Simulation summary

A15 SnV₃ (Pm3̄n), +1% biaxial strain in the (001) plane, other dimensions held by HSE06 => density of states within about 0.2 eV of the Fermi level 0.808 states/eV per atom, energy relative to the unstrained cell 4.130 meV/atom, mean in-plane stress, positive in tension 4.307 GPa
TiTaGe (P6̄2m), on the lattice of ZrTiGe by HISS (remark: doubtful: the average over energy may be far from the value at the Fermi level itself, and can even change the other way) => density of states within about 0.2 eV of the Fermi level 0.461 states/eV per atom
TaAlPt3 (Cmcm), on the lattice of TaAlRu3 by HSE06 => density of states within about 0.2 eV of the Fermi level 0.312 states/eV per atom
AlHfSc₂C (P4/mmm) by r2SCAN+SOC => density of states within about 0.2 eV of the Fermi level 0.373 states/eV per atom